## ordered AuGaSe1.5S0.5 (space group C2, monoclinic), at 600 K
r2SCAN results
frequency below which heat is carried (50%): 19 cm-1
frequency below which heat is carried (90%): 100 cm-1

## ordered ZnSnAs0.5P1.5 (space group C2, monoclinic)
HSE06+SOC results
undoped conductivity over relaxation time (best conducting, 900 K): 0.0010 ×10¹⁸ per Ω m s
undoped conductivity over relaxation time (second, 900 K): 0.00093 ×10¹⁸ per Ω m s
undoped conductivity over relaxation time (third, 900 K): 0.00082 ×10¹⁸ per Ω m s

## Ba3CaIrO6 (space group R-3c)
r2SCAN results
rms displacement at 298 K (Ba, c): 0.081 Å
rms displacement at 298 K (Ba, perpendicular to c): 0.082 Å
rms displacement at 298 K (Ca, c): 0.070 Å
rms displacement at 298 K (Ca, perpendicular to c): 0.079 Å
rms displacement at 298 K (Ir, c): 0.057 Å
rms displacement at 298 K (Ir, perpendicular to c): 0.061 Å

## strontium bismuth gallium oxide (SrBiGaO5) (space group C2/c, monoclinic)
r2SCAN results
electronic permittivity: 4.30
ionic permittivity: 11.5
refractive index: 2.07
birefringence: 0.069
reflectance below the gap: 0.122
electronic polarisability: 14.5 Å³ per formula unit

## Hf2TiO6 (space group P42/mnm), electrons
r2SCAN+SOC results
highest power factor over relaxation time (300 K): 34 ×10¹⁰ W/(m K² s)
highest power factor over relaxation time (600 K): 34 ×10¹⁰ W/(m K² s)
highest power factor over relaxation time (900 K): 29 ×10¹⁰ W/(m K² s)

## rhombohedral praseodymium aluminate
r2SCAN results
strongest infrared line: 433 cm-1
strongest infrared line's intensity: 1822 km/mol
total infrared intensity: 4517 km/mol
highest polar longitudinal frequency: 741 cm-1

## magnesium gallium selenide (Mg3Ga2Se6) (space group R3, rhombohedral)
r2SCAN and r2SCAN+rVV10 results
static dielectric constant: 8.1

## rubidium gold telluride (RbAuTe) (space group Pmma, orthorhombic)
r2SCAN+SOC results
remark: The undoped crystal's own electrons and holes change the coefficient by 10 μV/K or more up to 10¹⁸ per cm³ at 900 K, and the second set's often at heavier doping and lower temperature too. Those values hang on the gap, and on giving electrons and holes the same relaxation time. r2SCAN usually makes a gap too narrow. HSE06 gives these bands a gap of 1.40 eV
undoped conductivity over relaxation time (600 K): 0.00021 ×10¹⁸ per Ω m s
undoped conductivity over relaxation time (900 K): 0.012 ×10¹⁸ per Ω m s

## La(CO3)F (lanthanum fluorocarbonate) (space group P-62m, hexagonal)
r2SCAN results
largest shear thickness coupling k2: 14.3 %
largest clamped film e31f: 1.27 C/m²
largest harvesting figure: 13.9 GPa

## Al3Na4Si3O12I (space group P-43n, cubic)
r2SCAN results
powder d: 0.32 pm/V
largest d with pump and harmonic polarised alike: 0.44 pm/V
refractive index: 1.533
Miller ratio: 0.131 pm/V

## A15 Mo3Al (space group Pm-3n), at 600 K
r2SCAN results
remark: metallic, and in good metals electrons carry most of the heat; by r2SCAN, their part is 34 W/(m K) at 300 K; the lattice part leaves out scattering by electrons, so may be too high
lattice thermal conductivity: 27 W/(m K)
isotopically pure lattice thermal conductivity: 33 W/(m K)
lattice thermal conductivity in 100 nm grains: 15 W/(m K)
lattice thermal diffusivity: 10 mm²/s
isochoric heat capacity: 2.66 MJ/(m³ K)
heat capacity weighted anharmonic linewidth percent of frequency: 0.78

## Au2BaSiSeS3 (space group P1, triclinic)
r2SCAN and r2SCAN+rVV10 results
remark: signs depend on the cell's orientation
electrons' part of the Pockels coefficient (r31): -0.99 pm/V
electrons' part of the Pockels coefficient (r21): 0.93 pm/V
electrons' part of the Pockels coefficient (r53): -0.87 pm/V
electrons' part of the Pockels coefficient (r62): 0.79 pm/V
electrons' part of the Pockels coefficient (r33): 0.41 pm/V
electrons' part of the Pockels coefficient (r32): 0.16 pm/V

## HgAg2SiSeS3 (space group Cm, monoclinic), negative charge carriers (e⁻)
r2SCAN+SOC results
remark: The undoped crystal's own electrons and holes change the coefficient by 10 μV/K or more up to 10¹⁸ per cm³ at 900 K, and the second set's often at heavier doping and lower temperature too. Those values hang on the gap, and on giving electrons and holes the same relaxation time. r2SCAN usually makes a gap too narrow. HSE06 gives these bands a gap of 1.33 eV
highest power factor over relaxation time (300 K): 3.1 ×10¹⁰ W/(m K² s)
highest power factor over relaxation time (600 K): 12 ×10¹⁰ W/(m K² s)
highest power factor over relaxation time (900 K): 23 ×10¹⁰ W/(m K² s)

## TaN (tantalum mononitride) (space group I41md, tetragonal), negative charge carriers (e⁻)
r2SCAN+SOC results
remark: The undoped crystal's own electrons and holes change the coefficient by 10 μV/K or more up to 10¹⁸ per cm³ at 600 K and up to 10¹⁹ at 900 K, and the second set's often at heavier doping and lower temperature too. Those values, of which some even have their sign reversed, hang on the gap, and on giving electrons and holes the same relaxation time. r2SCAN usually makes a gap too narrow. HSE06 gives these bands a gap of 0.75 eV
Seebeck coefficient at 900 K (doping 1e+18 per cm³): 37 μV/K
Seebeck coefficient at 900 K (doping 1e+19 per cm³): -375 μV/K
Seebeck coefficient at 900 K (doping 1e+20 per cm³): -337 μV/K
Seebeck coefficient at 900 K (doping 1e+21 per cm³): -175 μV/K

## strontium nickel sulfide (SrNi2S4) (space group P21/m, monoclinic)
r2SCAN+SOC results
remark: The undoped crystal's own electrons and holes change the coefficient by 10 μV/K or more up to 10¹⁹ per cm³ at 600 K and up to 10²⁰ at 900 K, and the second set's often at heavier doping and lower temperature too. Those values, of which some even have their sign reversed, hang on the gap, and on giving electrons and holes the same relaxation time. r2SCAN usually makes a gap too narrow
undoped Seebeck coefficient (best conducting, 600 K): -527 μV/K
undoped Seebeck coefficient (best conducting, 900 K): -380 μV/K
undoped Seebeck coefficient (second, 600 K): -323 μV/K
undoped Seebeck coefficient (second, 900 K): -381 μV/K
undoped Seebeck coefficient (third, 600 K): -500 μV/K
undoped Seebeck coefficient (third, 900 K): -258 μV/K

## Zr2Pt2AlSb (space group I-42d), at 600 K
r2SCAN results
lattice thermal conductivity: 6.0 W/(m K)
isotopically pure lattice thermal conductivity: 6.0 W/(m K)
lattice thermal conductivity in 100 nm grains: 3.7 W/(m K)
lattice thermal diffusivity: 3.0 mm²/s
isochoric heat capacity: 1.96 MJ/(m³ K)
heat capacity weighted anharmonic linewidth percent of frequency: 1.2